Simulation summary

* ZnSe (space group #136): r2SCAN+rVV10 density 5.08 g/cm^3, decomposition energy (negative if stable) 61 meV/atom, cohesive energy 2.96 eV atom⁻¹ [expt.: ZnSe (zincblende, F-43m): density 5.262 g/cm³, cohesive energy 2.7 eV per atom]
* CsTi4Ge4Te4 (space group #65): r2SCAN modulus of rigidity 26 GPa, Young's modulus of elasticity 65 GPa